Relaxed structures from a DFT study of the step Cl* + AlMe2* → AlMe2Cl (earlier: AlMe2Cl monomer dissociates at its bond to Cl) on bare Rh(111)

They can include metastable forms, forms that only their symmetry keeps from distorting, and reference structures, such as a clean host or a free molecule. Many lattices were held, and may come from another functional. Learned potentials proposed many of the starting structures, and made any amorphous part.

A slab (1 Al, 2 C, 1 Cl, 6 H and 64 Rh atoms), relaxed in r2SCAN+rVV10 with the first 32 atoms held:
74
Lattice="10.7142 0 0 -5.3571 9.2788 0 0 0 21" pbc="T T F"
Rh 0 1.546 4.75
Rh 2.679 1.546 4.75
Rh 5.357 1.546 4.75
Rh 8.036 1.546 4.75
Rh -1.339 3.866 4.75
Rh 1.339 3.866 4.75
Rh 4.018 3.866 4.75
Rh 6.696 3.866 4.75
Rh -2.679 6.186 4.75
Rh 0 6.186 4.75
Rh 2.679 6.186 4.75
Rh 5.357 6.186 4.75
Rh -4.018 8.506 4.75
Rh -1.339 8.506 4.75
Rh 1.339 8.506 4.75
Rh 4.018 8.506 4.75
Rh 1.339 0.773 6.937
Rh 4.018 0.773 6.937
Rh 6.696 0.773 6.937
Rh 9.375 0.773 6.937
Rh 0 3.093 6.937
Rh 2.679 3.093 6.937
Rh 5.357 3.093 6.937
Rh 8.036 3.093 6.937
Rh -1.339 5.413 6.937
Rh 1.339 5.413 6.937
Rh 4.018 5.413 6.937
Rh 6.696 5.413 6.937
Rh -2.679 7.732 6.937
Rh 0 7.732 6.937
Rh 2.679 7.732 6.937
Rh 5.357 7.732 6.937
Rh 0.002 0.005 9.096
Rh 2.694 0.014 9.147
Rh 5.345 0.001 9.127
Rh 8.024 0.006 9.084
Rh 1.34 2.319 9.098
Rh 4.007 2.313 9.082
Rh 6.69 2.312 9.087
Rh 9.364 2.316 9.095
Rh -2.683 4.647 9.092
Rh 0.01 4.639 9.13
Rh 2.671 4.637 9.096
Rh 5.335 4.628 9.121
Rh -4.018 6.965 9.08
Rh -1.337 6.978 9.114
Rh 1.326 6.959 9.076
Rh 4.006 6.961 9.091
Rh -2.693 6.177 11.24
Rh 5.356 6.196 11.242
Rh -4.046 8.505 11.243
Rh -0.052 1.537 11.251
Rh 2.653 1.529 11.286
Rh 5.363 1.583 11.265
Rh 8.025 1.551 11.26
Rh -1.366 3.867 11.253
Rh 1.28 3.899 11.297
Rh 4.051 3.895 11.291
Rh 6.697 3.871 11.257
Rh -0.008 6.188 11.256
Rh 2.674 6.221 11.251
Rh 1.379 8.474 11.273
Rh 4.008 8.51 11.252
Rh -1.377 8.482 11.49
Cl 2.637 3.131 13.14
Al 5.56 0.092 13.205
H -2.765 7.741 13.529
C -1.812 8.28 13.586
H -2.028 9.202 14.144
H -1.151 7.635 14.182
C 6.075 0.441 15.049
H 7.04 0.954 15.073
H 5.34 1.077 15.552
H 0.811 8.793 15.625

A slab (1 Al, 2 C, 1 Cl, 6 H and 64 Rh atoms), relaxed in rev-vdW-DF2 with the first 32 atoms held:
74
Lattice="10.7142 0 0 -5.3571 9.2788 0 0 0 21" pbc="T T F"
Rh 0 1.546 4.75
Rh 2.679 1.546 4.75
Rh 5.357 1.546 4.75
Rh 8.036 1.546 4.75
Rh -1.339 3.866 4.75
Rh 1.339 3.866 4.75
Rh 4.018 3.866 4.75
Rh 6.696 3.866 4.75
Rh -2.679 6.186 4.75
Rh 0 6.186 4.75
Rh 2.679 6.186 4.75
Rh 5.357 6.186 4.75
Rh -4.018 8.506 4.75
Rh -1.339 8.506 4.75
Rh 1.339 8.506 4.75
Rh 4.018 8.506 4.75
Rh 1.339 0.773 6.937
Rh 4.018 0.773 6.937
Rh 6.696 0.773 6.937
Rh 9.375 0.773 6.937
Rh 0 3.093 6.937
Rh 2.679 3.093 6.937
Rh 5.357 3.093 6.937
Rh 8.036 3.093 6.937
Rh -1.339 5.413 6.937
Rh 1.339 5.413 6.937
Rh 4.018 5.413 6.937
Rh 6.696 5.413 6.937
Rh -2.679 7.732 6.937
Rh 0 7.732 6.937
Rh 2.679 7.732 6.937
Rh 5.357 7.732 6.937
Rh 0 0.003 9.107
Rh 5.345 -0.001 9.137
Rh 8.025 0.005 9.097
Rh 1.337 2.319 9.111
Rh 4.006 2.315 9.095
Rh 6.689 2.313 9.098
Rh 9.363 2.317 9.107
Rh 0.007 4.639 9.139
Rh 2.67 4.638 9.11
Rh 5.336 4.629 9.129
Rh 8.031 4.646 9.102
Rh -4.02 6.963 9.093
Rh -1.338 6.979 9.127
Rh 1.326 6.959 9.09
Rh 4.007 6.96 9.101
Rh 2.692 0.011 9.154
Rh -0.048 1.535 11.271
Rh 2.654 1.528 11.3
Rh 8.023 1.549 11.28
Rh 5.36 1.582 11.278
Rh -1.365 3.865 11.273
Rh 1.282 3.897 11.312
Rh 4.047 3.894 11.308
Rh 6.697 3.869 11.275
Rh -2.692 6.177 11.258
Rh -0.008 6.189 11.275
Rh 2.674 6.217 11.271
Rh 5.355 6.195 11.261
Rh -4.045 8.502 11.261
Rh 1.375 8.475 11.287
Rh 4.009 8.509 11.269
Rh -1.376 8.485 11.511
Al 5.583 0.11 13.241
Cl 2.638 3.128 13.165
H -2.812 7.749 13.553
C -1.848 8.287 13.603
H -1.181 7.637 14.202
H -2.057 9.225 14.152
C 6.07 0.444 15.107
H 7.038 0.97 15.139
H 5.317 1.075 15.608
H 0.809 8.783 15.676

A slab (1 Al, 2 C, 1 Cl, 6 H and 64 Rh atoms), relaxed in PBEsol with the first 32 atoms held:
74
Lattice="10.7142 0 0 -5.3571 9.2788 0 0 0 21" pbc="T T F"
Rh 0 1.546 4.75
Rh 2.679 1.546 4.75
Rh 5.357 1.546 4.75
Rh 8.036 1.546 4.75
Rh -1.339 3.866 4.75
Rh 1.339 3.866 4.75
Rh 4.018 3.866 4.75
Rh 6.696 3.866 4.75
Rh -2.679 6.186 4.75
Rh 0 6.186 4.75
Rh 2.679 6.186 4.75
Rh 5.357 6.186 4.75
Rh -4.018 8.506 4.75
Rh -1.339 8.506 4.75
Rh 1.339 8.506 4.75
Rh 4.018 8.506 4.75
Rh 1.339 0.773 6.937
Rh 4.018 0.773 6.937
Rh 6.696 0.773 6.937
Rh 9.375 0.773 6.937
Rh 0 3.093 6.937
Rh 2.679 3.093 6.937
Rh 5.357 3.093 6.937
Rh 8.036 3.093 6.937
Rh -1.339 5.413 6.937
Rh 1.339 5.413 6.937
Rh 4.018 5.413 6.937
Rh 6.696 5.413 6.937
Rh -2.679 7.732 6.937
Rh 0 7.732 6.937
Rh 2.679 7.732 6.937
Rh 5.357 7.732 6.937
Rh 0.001 0.003 9.075
Rh 2.693 0.014 9.121
Rh 5.345 0 9.103
Rh 8.025 0.007 9.067
Rh 1.339 2.32 9.079
Rh 4.006 2.316 9.07
Rh 6.691 2.312 9.069
Rh 9.363 2.316 9.075
Rh 0.007 4.639 9.101
Rh 2.67 4.638 9.079
Rh 5.336 4.629 9.097
Rh 8.03 4.646 9.072
Rh -4.02 6.964 9.065
Rh -1.339 6.977 9.095
Rh 1.325 6.959 9.062
Rh 4.007 6.96 9.072
Rh -0.05 1.533 11.21
Rh 2.653 1.531 11.249
Rh 8.025 1.55 11.22
Rh 5.366 1.583 11.222
Rh -1.366 3.865 11.21
Rh 6.697 3.868 11.213
Rh -2.696 6.171 11.203
Rh -0.008 6.184 11.215
Rh 2.674 6.222 11.211
Rh 5.354 6.195 11.202
Rh -4.05 8.503 11.204
Rh 1.379 8.475 11.226
Rh 4.009 8.508 11.209
Rh 1.278 3.898 11.253
Rh 4.048 3.896 11.251
Rh -1.38 8.48 11.406
Cl 2.64 3.132 13.043
Al 5.536 0.079 13.162
H -2.797 7.715 13.424
C -1.831 8.259 13.482
H -1.169 7.6 14.08
H -2.052 9.183 14.054
C 6.022 0.397 15.026
H 6.994 0.915 15.066
H 5.271 1.031 15.53
H 0.75 8.73 15.589
